Simulation summary

* amorphous In-Ga-Zn oxide (In:Ga:Zn = 1:1:4), O atom (neighbours Zn at 2.01 Å (which has 4 O), Zn at 2.03 Å (4 O), In at 2.14 Å (5 O), In at 2.22 Å (5 O)), defect-free, quenched sample 1, 1 eV broadening, energy scale calibrated to ZnO's measured peak: r2SCAN with half a core hole (remark: not checked against measurements; a learned potential made the glass) peak photoabsorption cross section in the single-peaked O K-edge spectrum 1.37 Mb
* amorphous InGaZnO4 of low density (4.75 g/cm³), O atom (neighbours Ga at 1.83 Å (which has 4 O), Zn at 2.00 Å (4 O), In at 2.08 Å (5 O)), defect-free, quenched sample 1, 1 eV broadening, energy scale calibrated to ZnO's measured peak: r2SCAN with a full core hole (remark: not checked against measurements; a learned potential made the glass) oxygen K-edge photoabsorption cross section at peak 1 of 3 1.09 Mb, σ_peak (O K-edge, 2nd of 3 peaks) 0.59 Mb, absolute height of the 3rd of 3 oxygen K-edge absorption peaks 0.42 Mb
* amorphous 2:1:2 indium-gallium-zinc oxide, O atom (neighbours Ga at 1.87 Å (which has 4 O), Zn at 1.94 Å (4 O), Zn at 2.06 Å (4 O), Zn at 2.09 Å (4 O)), defect-free quenched model 4 in its rearranged, lower-energy state, convolved with a 1 eV broadening function, energy axis calibrated on the observed ZnO peak: LAK with a full core hole on r2SCAN geometries (remark: not checked against measurements; a learned potential made the glass) oxygen K-edge photoabsorption cross section at peak 1 of 3 1.22 Mb, σ_peak (O K-edge, 2nd of 3 peaks) 1.09 Mb, absolute height of the 3rd of 3 oxygen K-edge absorption peaks 0.47 Mb
* amorphous In-Ga-Zn oxide (In:Ga:Zn = 10:1:1), O atom (neighbours In at 2.08 Å (which has 5 O), In at 2.20 Å (5 O), In at 2.27 Å (6 O)), defect-free, quenched sample 1, 1 eV broadening, energy scale calibrated to ZnO's measured peak: r2SCAN with a full core hole (remark: not checked against measurements; a learned potential made the glass) oxygen K-edge photoabsorption cross section at peak 1 of 4 1.07 Mb, σ_peak (O K-edge, 2nd of 4 peaks) 0.66 Mb, absolute height of the 3rd of 4 oxygen K-edge absorption peaks 0.45 Mb, photoabsorption cross-section σ at O K-edge peak 4 of 4 0.38 Mb